DFT results

Crystal; Symmetry; System; Functional; Result
monoclinic Ta3NbP4; Cm, no. 8; -; mTASK; D(E) averaged from about 0.4 eV below to about 0.4 eV above EF 0.407 states/eV per atom
monoclinic Zr2TaNb2Fe; C2/m, no. 12; -; r2SCAN meta-GGA; "D(E) averaged from about 0.4 eV below to about 0.4 eV above EF 0.829 states/eV per atom; excess enthalpy over a mechanical mixture of R-3m Zr2Nb3Fe and R-3m Zr2Ta3Fe 0.673 meV/atom"
Os3Pd4; C2/m; -; GGA-PBEsol; D(E) averaged from about 0.4 eV below to about 0.4 eV above EF 0.985 states/eV per atom
orthorhombic RbUCuS3; Cmcm, no. 63; S-site Cl (5-fold site), 1 out of 18; DFT-LDA; "D(E) averaged from about 0.4 eV below to about 0.4 eV above EF 1.074 states/eV per atom; spin polarisation in the vicinity of the Fermi level 96.02 %; total spin moment per cell 13 Bohr magnetons; largest local magnetic moment (spin contribution) 1.941 Bohr magnetons"
hexagonal IrAl3; P63/mmc, no. 194; Ir-site Ta, 12.5% Ta substitution; r2SCAN meta-GGA; D(E) averaged from about 0.4 eV below to about 0.4 eV above EF 0.159 states/eV per atom
Ga3Al2P3Sb2; R3m; -; HSE12s; D(E) averaged from about 0.4 eV below to about 0.4 eV above EF 0.014 states/eV per atom
LaScRu2O6; R3; -; DFT-LDA; "D(E) averaged from about 0.4 eV below to about 0.4 eV above EF 0.612 states/eV per atom; spin polarisation in the vicinity of the Fermi level -28.72 %; largest local magnetic moment (spin contribution) 0.828 Bohr magnetons"
monoclinic SrMg4In8; C2/m, no. 12; neutral In antisite on the Mg site, supercell size: 26 atoms; HSE06 hybrid DFT; D(E) averaged from about 0.4 eV below to about 0.4 eV above EF 0.382 states/eV per atom